1. NbAl3 (space group I4/mmm, No. 139), vacancy-mediated migration of Y, on the Al sublattice, in a pair with one Al vacancy: r²SCAN (remark: not checked against measurements; activation energies built on it missed their lab check) migration barrier (within the (001) plane) 1.84 eV, upper bound on the migration barrier (in all three dimensions) 2.50 eV, top of the highest hop in which the guest moves (above the lowest guest-vacancy pair) 1.84 eV
2. Ni2Si (space group Pnma, No. 62), vacancy-mediated migration of Cr, substitutional on the Ni site, paired with a Ni vacancy, b < a < c setting: PBEsol on r²SCAN geometries (remark: not checked against measurements; activation energies built on it missed their lab check) migration barrier (along [010]) 1.44 eV, upper bound on the migration barrier (within the (100) plane) 1.78 eV, upper bound on the migration barrier (in all three dimensions) 1.96 eV, top of the highest hop in which the guest moves (above the lowest guest-vacancy pair) 1.25 eV
3. zinc-blende ZnS (space group F-43m), N migration by the vacancy mechanism, path: the lowest for long-range travel, on S's site, paired with a vacancy of S, charge +1: PBEsol (remark: not checked against measurements) migration barrier 2.69 eV, migration volume (positive if pressure raises the barrier) -6.7 Å³, slope of the migration barrier with tensile biaxial strain in the (001) plane (minimum over orientations) -113 meV/%, slope of the migration barrier with tensile biaxial strain in the (001) plane (maximum over orientations) 177 meV/%, slope of the migration barrier with tensile strain under uniaxial stress along [110] (minimum over orientations) -58 meV/%, slope of the migration barrier with tensile strain under uniaxial stress along [110] (maximum over orientations) 108 meV/%
4. diffusion of the pair of substitutional Sb and a vacancy on Si sites along the (112)[1-10] symmetric tilt grain boundary in C11b MoSi2: PBEsol (remark: not checked against measurements) migration barrier (along [1-10]) 2.95 eV, migration barrier (along [11-1]) 4.25 eV, migration barrier in the easiest direction minus the bulk's 1.97 eV, migration barrier in the easiest direction minus the bulk's, plus the segregation energy -1.26 eV
5. NbB2 (space group P6/mmm), Ta migration by the vacancy mechanism, on Nb's site, paired with a vacancy of Nb: PBEsol on r²SCAN geometries (remark: not checked against measurements; activation energies built on it missed their lab check) migration barrier (within the (001) plane) 6.54 eV, upper bound on the migration barrier (in all three dimensions) 8.79 eV, top of the highest hop in which the guest moves (above the lowest guest-vacancy pair) 6.54 eV
6. HfN (space group Fm-3m, No. 225), vacancy-mediated migration of Cr, on the Hf sublattice, in a pair with one Hf vacancy: r²SCAN (remark: not checked against measurements; activation energies built on it missed their lab check) migration barrier (in all three dimensions) 3.68 eV, top of the highest hop in which the guest moves (above the lowest guest-vacancy pair) 1.71 eV
7. TiTaN2 (space group I41/amd), Sb migration by the interstitial mechanism, an ordered alloy: RPBE on r²SCAN geometries (remark: not checked against measurements) migration barrier (along [100]) 2.04 eV, migration barrier (in all three dimensions) 2.11 eV, solution energy at the highest saddle (against bulk Sb) 13.96 eV, energy of the true interstitial above the lowest form, where it takes a host atom's site 1.51 eV, migration barrier as a true interstitial, never resting on a host atom's site 1.51 eV
8. diffusion of the interstitial N along the Σ5 (310)[001] symmetric tilt grain boundary in CsCl-type RhAl: r²SCAN (remark: not checked against measurements) migration barrier (along [001]) 0.51 eV, migration barrier (along [1-30]) 2.45 eV, migration barrier in the easiest direction minus the bulk's 0.28 eV, migration barrier in the easiest direction minus the bulk's, plus the segregation energy -2.47 eV
9. CaF2 (space group Fm-3m, No. 225), diffusion of the Zn_Ca-Va_Ca complex, path: the lowest for long-range travel, charge -2: r²SCAN (remark: not checked against measurements) migration barrier 1.77 eV
10. TaN (space group P-6m2, No. 187), vacancy-mediated migration of Ga, on the N sublattice, in a pair with one N vacancy: PBEsol on r²SCAN geometries (remark: not checked against measurements; activation energies built on it missed their lab check) migration barrier (within the (001) plane) 3.79 eV, upper bound on the migration barrier (in all three dimensions) 6.03 eV, top of the highest hop in which the guest moves (above the lowest guest-vacancy pair) 2.25 eV
11. diffusion of the interstitial O along the (114)[1-10] symmetric tilt grain boundary in C11b WSi2: RPBE (remark: not checked against measurements) migration barrier (along [1-10]) 1.80 eV, migration barrier (along [22-1]) 1.80 eV, migration barrier in the easiest direction minus the bulk's 0.92 eV, migration barrier in the easiest direction minus the bulk's, plus the segregation energy -1.56 eV
12. MoN (space group Pnma, No. 62), diffusion of interstitial Na, setting with b shortest and a longest: RPBE on r²SCAN geometries (remark: not checked against measurements; the perfect host can distort, which makes this less sure) migration barrier (along [010]) 2.01 eV, migration barrier (in all three dimensions) 2.11 eV, solution energy at the highest saddle (against bulk Na) 9.79 eV, energy of the true interstitial above the lowest form, where it takes a host atom's site 1.02 eV, migration barrier as a true interstitial, never resting on a host atom's site 0.98 eV
13. MoC (space group P-6m2, No. 187), vacancy-mediated migration of Bi, on the C sublattice, in a pair with one C vacancy: r²SCAN (remark: not checked against measurements; activation energies built on it missed their lab check) migration barrier (within the (001) plane) 3.77 eV, upper bound on the migration barrier (in all three dimensions) 4.75 eV, top of the highest hop in which the guest moves (above the lowest guest-vacancy pair) 3.77 eV
14. Ni3Si (space group Pm-3m, No. 221), vacancy-mediated migration of Rh, on the Ni sublattice, in a pair with one Ni vacancy: optB86b-vdW on r²SCAN geometries (remark: not checked against measurements; an upper bound; activation energies built on it missed their lab check) migration barrier (in all three dimensions) 1.09 eV, top of the highest hop in which the guest moves (above the lowest guest-vacancy pair) 0.95 eV
15. Nb (space group Im-3m, No. 229), vacancy-mediated migration of Sb, on the Nb sublattice, in a pair with one Nb vacancy: optB86b-vdW on r²SCAN geometries (remark: not checked against measurements) migration barrier (in all three dimensions) 0.82 eV, top of the highest hop in which the guest moves (above the lowest guest-vacancy pair) 0.63 eV, solute-vacancy binding energy (positive if they attract) 0.45 eV
16. diffusion of the pair of substitutional S and a vacancy on Ir sites in bulk CsCl-type IrAl: PBEsol (remark: not checked against measurements) migration barrier 4.36 eV
17. diffusion of the interstitial H along the coincidence interface of NiAl(110) with Ru(0001), 8:15 coincidence cell, rotation angle 30°, Ru strained by -0.2% and -2.2%: RPBE (remark: the same calculation in r2SCAN missed its lab check; an idealized interface) migration barrier (along [001]) 0.44 eV, migration barrier (along [1-10]) 0.34 eV, migration barrier in the easiest direction minus the bulk's -0.16 eV, migration barrier in the easiest direction minus the bulk's, plus the segregation energy -0.76 eV
18. cubic BAs, diffusion of interstitial Au, path: the lowest for long-range travel, charge +1: r²SCAN (remark: not checked against measurements) migration barrier 0.67 eV, migration volume (positive if pressure raises the barrier) 5.0 Å³, slope of the migration barrier with tensile biaxial strain in the (001) plane (minimum over orientations) -102 meV/%, slope of the migration barrier with tensile biaxial strain in the (001) plane (maximum over orientations) 2 meV/%, slope of the migration barrier with tensile strain under uniaxial stress along [110] (minimum over orientations) -113 meV/%, slope of the migration barrier with tensile strain under uniaxial stress along [110] (maximum over orientations) 115 meV/%
19. diffusion of the interstitial C along the coincidence interface of tetragonal WSi2(110) with Ta-terminated WC-type TaN(0001), coincidence-site match of 4:9 surface cells, θ = 0.2°, TaN strain 3.1%, 2.3%: PBEsol (remark: the same calculation in r2SCAN missed its lab check; an idealized interface) migration barrier (along [-111]) 1.97 eV, migration barrier (in the plane, perpendicular to [-111]) 2.26 eV, migration barrier in the easiest direction minus the bulk's 1.05 eV, migration barrier in the easiest direction minus the bulk's, plus the segregation energy -3.15 eV
20. diffusion of the interstitial O along the coincidence interface of Si-terminated CoSi2(111) with Si-terminated 3C-SiC(111), matched at 9:13 surface cells, rotated by 13.9°, SiC strained by 1.5% and 1.5%: r²SCAN (remark: this method missed its lab check; an idealized interface; some host atoms leave their sites in the lowest form) migration barrier (along [-101]) 2.47 eV, migration barrier (along [1-21]) 2.47 eV, migration barrier in the easiest direction minus the bulk's 1.32 eV, migration barrier in the easiest direction minus the bulk's, plus the segregation energy -0.76 eV
21. diffusion of the pair of substitutional C and a vacancy on N sites in bulk rock-salt TiN: r²SCAN (remark: not checked against measurements) migration barrier 4.55 eV
22. W (space group Pm-3n, No. 223), vacancy-mediated migration of Mn, on the W sublattice, in a pair with one W vacancy: RPBE on r²SCAN geometries (remark: not checked against measurements) migration barrier (in all three dimensions) 2.73 eV, top of the highest hop in which the guest moves (above the lowest guest-vacancy pair) 2.27 eV, solute-vacancy binding energy (positive if they attract) 0.02 eV
23. substitutional Cu–V_Ru pair diffusion along the Σ3 (112)[1-10] symmetric tilt grain boundary in CsCl-type RuAl: r²SCAN (remark: not checked against measurements) migration barrier (along [1-10]) 2.36 eV
24. Hf (space group P63/mmc, No. 194), vacancy-mediated migration of Pt, on the Hf sublattice, in a pair with one Hf vacancy: PBEsol on r²SCAN geometries (remark: not checked against measurements) migration barrier (within the (001) plane) 0.87 eV, upper bound on the migration barrier (in all three dimensions) 0.92 eV, top of the highest hop in which the guest moves (above the lowest guest-vacancy pair) 0.87 eV, solute-vacancy binding energy (positive if they attract) 0.09 eV